Relaxed structures from a DFT study of the reaction Al(CH3CH(CH2)CH3)3* → Al(CH3CH(CH2)CH3)2* + CH3CH(CH2)CH3* on Al/Ni-terminated NiAl(110) precovered with 6.1 Cl per nm²

They can include metastable forms and reference structures, such as a clean host or a free molecule. Learned potentials proposed many of the starting structures, and made any amorphous part.

A slab (Al56Cl10Ni56), relaxed in rev-vdW-DF2 with the first 56 atoms held:
122
Lattice="14.112 0 0 -4.704 11.6418 0 0 0 27.5" pbc="T T F"
Ni 0 0 6
Ni 7.056 0 6
Al 4.704 0.832 6
Al 11.76 0.832 6
Ni 2.352 1.663 6
Ni 9.408 1.663 6
Al 0 2.495 6
Al 7.056 2.495 6
Ni 4.704 3.326 6
Ni 11.76 3.326 6
Al 2.352 4.158 6
Al 9.408 4.158 6
Ni 0 4.989 6
Ni 7.056 4.989 6
Al -2.352 5.821 6
Al 4.704 5.821 6
Ni 2.352 6.652 6
Ni 9.408 6.652 6
Al 0 7.484 6
Al 7.056 7.484 6
Ni -2.352 8.316 6
Ni 4.704 8.316 6
Al 2.352 9.147 6
Al 9.408 9.147 6
Ni 0 9.979 6
Ni 7.056 9.979 6
Al -2.352 10.81 6
Al 4.704 10.81 6
Ni 3.528 0 8.037
Ni 10.584 0 8.037
Al 1.176 0.832 8.037
Al 8.232 0.832 8.037
Ni 5.88 1.663 8.037
Ni 12.936 1.663 8.037
Al 3.528 2.495 8.037
Al 10.584 2.495 8.037
Ni 1.176 3.326 8.037
Ni 8.232 3.326 8.037
Al -1.176 4.158 8.037
Al 5.88 4.158 8.037
Ni 3.528 4.989 8.037
Ni 10.584 4.989 8.037
Al 1.176 5.821 8.037
Al 8.232 5.821 8.037
Ni -1.176 6.652 8.037
Ni 5.88 6.652 8.037
Al 3.528 7.484 8.037
Al 10.584 7.484 8.037
Ni 1.176 8.316 8.037
Ni 8.232 8.316 8.037
Al -1.176 9.147 8.037
Al 5.88 9.147 8.037
Ni -3.528 9.979 8.037
Ni 3.528 9.979 8.037
Al 1.176 10.81 8.037
Al 8.232 10.81 8.037
Al 4.724 0.793 10.035
Al 11.789 0.821 10.027
Al 7.061 2.478 10.047
Al 2.356 4.124 10.05
Al 9.424 4.15 10.041
Ni 0 4.95 10.045
Al -2.331 5.824 10.001
Al 4.718 5.768 10.043
Ni 9.419 6.662 10.044
Al -2.344 10.775 10.005
Al 4.716 10.79 9.99
Ni 2.364 1.632 10.097
Ni 9.444 1.657 10.093
Al 0.01 2.481 10.06
Ni 4.715 3.281 10.122
Ni 11.784 3.316 10.076
Ni 7.08 4.968 10.129
Ni 2.383 6.618 10.148
Al 0.037 7.443 10.06
Al 7.079 7.473 10.069
Ni -2.322 8.316 10.079
Ni 4.721 8.281 10.122
Al 2.366 9.086 10.066
Al 9.432 9.138 10.053
Ni -0.003 9.932 10.121
Ni -4.698 11.627 10.117
Ni 2.354 11.584 10.1
Ni 7.08 9.98 10.157
Ni 10.65 5.049 11.91
Ni 3.61 9.944 11.921
Ni -1.21 11.609 11.889
Ni 5.886 11.619 11.875
Al 8.218 0.854 12.048
Ni 5.892 1.609 11.978
Ni 12.868 1.722 11.986
Ni 8.249 3.298 11.968
Ni 1.142 3.361 12.008
Ni 3.494 4.969 11.969
Ni -1.195 6.604 11.959
Ni 5.851 6.58 11.95
Ni 1.181 8.268 12.047
Ni 8.353 8.317 12.002
Ni -3.517 9.994 11.977
Al 1.169 0.836 12.095
Al 3.532 2.448 12.147
Al 10.612 2.533 12.15
Al 1.124 5.781 12.141
Al 8.312 5.822 12.139
Al 5.92 9.07 12.143
Al 1.196 10.72 12.142
Al 5.924 4.076 12.196
Al -1.182 4.189 12.182
Al 3.578 7.419 12.233
Al 10.623 7.458 12.174
Al -1.113 9.005 12.197
Al 8.285 10.789 12.217
Cl 4.384 11.246 13.8
Cl -2.005 10.303 13.897
Cl 5.814 0.37 14.042
Cl 12.749 0.568 14.022
Cl 1.57 2.091 13.997
Cl 4.229 3.928 13.979
Cl 6.898 5.751 13.987
Cl 9.44 3.003 14.063
Cl 2.383 7.855 14.142
Cl 7.164 8.973 14.061
